V2N in P-31m, Pt migration by the interstitial mechanism by PBEsol on r2SCAN geometries (remark: not checked against measurements) -> migration barrier within the (001) plane 2.51 eV, 3D migration barrier 3.24 eV, formation energy of the highest transition state for Pt migration, referenced to bulk Pt 7.40 eV
Al₂Pt in Fm3̄m, vacancy-assisted Au migration, substituting for Al, as a complex with a vacant Al site by r²SCAN (remark: not checked against measurements; an upper bound; activation energies built on it missed their lab check) -> 3D migration barrier 0.93 eV, maximum saddle-point energy of the dopant-moving jumps, with the lowest dopant–vacancy pair as zero 0.67 eV
WN in Pm3̄m, La interstitial migration by optB86b-vdW on r2SCAN geometries (remark: not checked against measurements; a lower resting form isn't counted; a structure wasn't relaxed in its final electronic state; a lower path may be missing) -> 3D migration barrier 5.57 eV, formation energy of the highest transition state for La migration, referenced to bulk La 8.76 eV
AlRu in Pm3̄m, vacancy-assisted Be migration, substituting for Al, as a complex with a vacant Al site by PBEsol on r2SCAN geometries (remark: not checked against measurements; an upper bound; activation energies built on it missed their lab check) -> 3D migration barrier 3.11 eV, maximum saddle-point energy of the dopant-moving jumps, with the lowest dopant–vacancy pair as zero 2.61 eV